| Compound | Symmetry | Theory | Result | observed |
|---|---|---|---|---|
| Gd5Li | Pmma | DFT-r2SCAN | density 6.96 g/cm³; energy above competing phases 79 meV/atom; cohesive energy 3.54 eV/atom; states at Fermi level 0.94 per eV per atom | - |
| Li6CaCl8 | Fm-3m | r2SCAN+rVV10 | density 2.18 g/cm³; energy above competing phases 35 meV/atom; cohesive energy 3.72 eV/atom | - |
| Ga2Mg2S5 | P-3m1 | r2SCAN+rVV10 | density 3.22 g/cm³; energy above competing phases 8 meV/atom; cohesive energy 4.00 eV/atom | - |
| GaCd2LiTe4 | I-4 | r2SCAN+rVV10 | density 5.31 g/cm³; energy above competing phases 4 meV/atom; cohesive energy 2.78 eV/atom | - |
| Ga5Ni2La | Immm | DFT-r2SCAN | density 7.47 g/cm³; energy above competing phases 8 meV/atom; cohesive energy 3.99 eV/atom; states at Fermi level 0.32 per eV per atom | - |
| Rh3Fe4Zn4SbO16 | C2/m | DFT-HSE06 | density 6.28 g/cm³; energy above competing phases 27 meV/atom | - |
| Hf2AlC MAX phase | P63/mmc | DFT-r2SCAN | density 9.94 g/cm³; energy above competing phases 24 meV/atom; cohesive energy 6.80 eV/atom; states at Fermi level 0.27 per eV per atom | density = 9.94 g/cm³ (theoretical density from lattice parameters) |
| gadolinium indate | Pnma | DFT-r2SCAN | density 8.05 g/cm³; energy above competing phases 26 meV/atom; cohesive energy 5.75 eV/atom | - |
| Ga8PdGe3Br32 | C2/m | HSE06+D3 | density 4.20 g/cm³; energy above competing phases 44 meV/atom | - |
| Rb4SrI6 | R-3c | DFT-r2SCAN | density 3.72 g/cm³; energy above competing phases 5 meV/atom; cohesive energy 2.92 eV/atom | - |
| LaYPd4 | F-43m | DFT-r2SCAN | density 9.34 g/cm³; energy above competing phases 96 meV/atom; cohesive energy 4.87 eV/atom; states at Fermi level 0.26 per eV per atom | - |
| CrPrTeO6 | P-31c | r2SCAN+rVV10 | density 5.87 g/cm³; energy above competing phases -15 meV/atom | - |
| LaCu3Ge | Cmcm | r2SCAN+rVV10 | density 7.66 g/cm³; energy above competing phases 100 meV/atom; cohesive energy 4.48 eV/atom; states at Fermi level 0.43 per eV per atom | - |
| MgTi3N4 | C2/m | DFT-r2SCAN | density 4.87 g/cm³; energy above competing phases -2 meV/atom; cohesive energy 6.13 eV/atom; states at Fermi level 0.30 per eV per atom | - |
| FeB-type titanium monosilicide | Pnma | DFT-PBEsol | density 4.35 g/cm³; energy above competing phases -36 meV/atom; states at Fermi level 0.26 per eV per atom | density = 4.24 g/cm³ (orthorhombic) |
| ordered Mg0.25Zn0.75Te | P-43m | DFT-r2SCAN | density 5.08 g/cm³; energy above competing phases 16 meV/atom; cohesive energy 2.58 eV/atom | - |
| Sn4Ag4Er3 | Immm | DFT-r2SCAN | density 9.34 g/cm³; energy above competing phases 26 meV/atom; states at Fermi level 0.21 per eV per atom | - |
| BiCoO5As | P-1 | r2SCAN+rVV10 | density 6.74 g/cm³; energy above competing phases 46 meV/atom; cohesive energy 4.51 eV/atom | - |
| Bi2SnRh3 | Cmcm | DFT-r2SCAN | density 11.49 g/cm³; energy above competing phases 8 meV/atom; cohesive energy 4.29 eV/atom; states at Fermi level 0.48 per eV per atom | - |
| silver(I) dichromate | P-1 | DFT-r2SCAN | density 4.91 g/cm³; energy above competing phases -19 meV/atom; cohesive energy 4.34 eV/atom | density = 4.77 g/cm³ |
| CdSmCsSe3 | Cmcm | r2SCAN+rVV10 | density 5.50 g/cm³; energy above competing phases -10 meV/atom | density = 5.529 g/cm³ (orthorhombic, 153 K, calculated from X-ray cell) |
| Cd7Si8BiAs4P12 | P1 | r2SCANh | density 4.44 g/cm³; energy above competing phases 69 meV/atom | - |
| Zr2GeTe | P63/mmc | DFT-r2SCAN | density 6.71 g/cm³; energy above competing phases 214 meV/atom; cohesive energy 5.16 eV/atom; states at Fermi level 0.55 per eV per atom | - |
| MoHf5N6 | C2/m | DFT-PBEsol | density 13.30 g/cm³; energy above competing phases 53 meV/atom; states at Fermi level 0.38 per eV per atom | - |